Ir2P [Fm-3m] | r2SCAN+rVV10//rev-vdW-DF2 (remark: not checked against measurements) | harmonic Gibbs free energy of formation at 200 °C from solid Ir and black phosphorus: -0.455 eV per atom | harmonic Gibbs free energy of formation at 300 °C from solid Ir and black phosphorus: -0.454 eV per atom | harmonic Gibbs free energy of formation at 400 °C from solid Ir and black phosphorus: -0.453 eV per atom
clean Ru(0001) surface, reaction [C4H9S]* + AlMe2(OiPr) → Me* + [C4H9S]AlMe(OiPr) (AlMe2(OiPr) = isopropoxodimethylaluminium) at a full inhibitor layer of butanethiol (bound by BuSH → C4H9S* + ½ H2; 5.7 per nm²), cell footprint 1.57 nm² | r2SCAN+rVV10 (remark: not checked against measurements) | ΔE_rxn (separated reactants → separated products): 1.69 eV
non-defect In-O bond near the interface of a-In3GaZn2O8 covered by a-HfO2, 2.3 Å into the amorphous In3GaZn2O8 from interface 1, total charge 0, reaction: In-O + H2 → In-H + H-O | r2SCAN+rVV10 (remark: one path at one site in one model; the bonds that change differ from those named; not checked against measurements) | activation energy of the forward reaction: 1.09 eV | back-reaction barrier, E_b,rev: 0.41 eV | total-energy change from initial to final state: 0.68 eV
90° ferroelectric domain wall lying in the (101) plane of Pca2_1 ZrO2 in the head-to-tail configuration, a twin that exchanges a and c, by the operation (c,-b,a) | r2SCAN+rVV10 (remark: not checked against measurements) | computed band-gap energy (of a single domain, on the supercell's k-mesh): 4.40 eV | computed band-gap energy (with the walls, on the supercell's k-mesh): 4.09 eV | VBM position relative to the single-domain VBM: 0.24 eV | conduction band minimum relative to that of a single domain: -0.07 eV | size of the potential step across the wall: 0.22 eV
gaseous N,N-dimethylpropylamine (NMe2Pr), C atom (bonded to 2 H and 2 C), single molecule in vacuum | r2SCAN ΔSCF on r2SCAN+rVV10 geometries | C 1s core-electron binding energy (CEBE) relative to vacuum after calibration to a single measured line: 290.46 eV | C 1s binding energy shift relative to C bonded to 4 H in gas-phase CH4: -0.38 eV | C 1s XPS shift due to initial-state effects, relative to C with 4 bonded H neighbors in CH4 vapor: 0.42 eV | final-state contribution to the C 1s core-level shift relative to C bonded to 4 H in gas-phase CH4: -0.80 eV
dissociation of adsorbed CH3N into adsorbed CH2N and H on the Al/Ni-terminated NiAl(110) surface | rev-vdW-DF2 (remark: this method missed its lab check) | forward activation barrier from the adsorbed reactant: 0.98 eV
the reaction cyclo[CH(SiI2)CHCHCHCH]* → (Cp)* + SiI2* on Ni/Si-terminated NiSi(111) | optB88-vdW//rev-vdW-DF2 (remark: the same calculation in rev-vdW-DF2 missed its lab check) | forward activation barrier from the adsorbed reactant: 0.54 eV
calcium- and hafnium-codoped wurtzite Al0.67Sc0.33N, with 8.33% and 8.33% of cation sites occupied, respectively, σ = 0, single SQS configuration, Al24Sc16Hf4Ca4N48 | r2SCAN+rVV10 | ε_11^S (static, ⊥ c): 10.15 | κ_33 (static, fixed strain): 15.88
4H-SiC, C self-interstitial neighboring P replacing C (C(i)–P(C)), 4H polytype, charge +1, C1 symmetry, local vibrational mode: the 2nd highest of 2 | r2SCAN (remark: may lie within the host's longitudinal optical band) | fractional contribution of a nearby carbon atom to the kinetic energy of the mode (greater of 2 such contributions): 0.28 | KE(defect C)/KE(mode): 0.13 | modal kinetic energy fraction (one C at 1.48 Å from the defect C): 0.13 | squared amplitude of the normalized mass-weighted eigenvector on a nearby C atom (smaller value of 2 such atoms): 0.07 | squared amplitude of the normalized mass-weighted eigenvector on a Si atom 1.88 Å from the defect C: 0.04 | squared amplitude of the normalized mass-weighted eigenvector on a Si atom 1.79 Å from the defect C: 0.03
C2/m β-Ga2O3 with 1.67% Hf substitution on the Ga sublattice (6.3×10²⁰ dopants/cm³), periodic supercell, dopant charge state q = 0, site next to 6 O, undoped r2SCAN cell parameters, SOC not included | LAK on r2SCAN geometries (remark: not checked against measurements) | Fermi energy referenced to the CBM (RBA, dopant-free host, same electron density): 0.820 eV | N(E_F) of the undoped host with rigid bands filled to the same electron concentration: 1.4e+21 per eV per cm³
wurtzite AlN with Ca on 8.33% of the cation sites and Si on 8.33% of the cation sites, (0001) film at +2% biaxial strain, one quasi-random Al40Ca4Si4N48 cell, uniform polarization reversal through the layered hexagonal structure | HSE06 on r2SCAN+rVV10 geometries (remark: not checked against measurements) | polarization switching barrier: 318.7 meV per formula unit
a-HfO2 (6.7 OH/nm²), reaction O-H* + Ru(PhEt)(Et-chd) → O-Ru(PhEt)(Et-chd·H)* (Ru(PhEt)(Et-chd) = (1-ethyl-1,4-cyclohexadiene)(ethylbenzene)ruthenium), cell footprint 1.19 nm² | ωB97M-V//r2SCAN+rVV10 (remark: not checked against measurements; a structure isn't fully relaxed; one patch of a glass that a learned potential made) | E(adsorbed products) − E(separated reactants): -1.01 eV
TiN(100) (clean surface), octylphosphonic acid adsorbed, 1.78 nm² slab cell, gas phase at 10 Pa | transition-state theory on r2SCAN+rVV10 (remark: not checked against measurements; crowded by its periodic images; the adsorbed molecule has all but reacted) | log₁₀ of the equilibrium fractional surface coverage of the undissociated molecule at 250 °C, reactions excluded: 0.0
H-transfer step from adsorbed CH3N(CH2)CH3 to the Rh(111) surface, CH3N(CH2)CH3* → CH3N(CH)CH3* + H* | RPBE//rev-vdW-DF2 (remark: not checked against measurements) | Δ_rE for separately adsorbed species: -0.09 eV
AlN, La replacing Al (La(Al)), neutral charge state, defect density 1×10²⁰ cm⁻³ | r2SCAN + T-matrix and Boltzmann transport (remark: this method missed its lab check) | 300 K lattice thermal conductivity k_⊥c: 106 W m-1 K-1 | lattice contribution to the thermal conductivity in the c direction at 300 K: 109 W m-1 K-1
ZnO, Mg replacing Zn (Mg(Zn)), neutral charge state, defect density 1×10²⁰ cm⁻³ | PBEsol (partly with r2SCAN force constants) + T-matrix and Boltzmann transport (remark: the same calculation in r2SCAN missed its lab check) | mean inverse phonon lifetime at 1.5 THz from defect-induced force-constant changes alone: 0.058 ns⁻¹ | mean inverse phonon lifetime at 2 THz from defect-induced force-constant changes alone: 0.21 ns⁻¹ | mean inverse phonon lifetime at 3 THz from defect-induced force-constant changes alone: 3.6 ns⁻¹ | mean inverse phonon lifetime at 4 THz from defect-induced force-constant changes alone: 9.1 ns⁻¹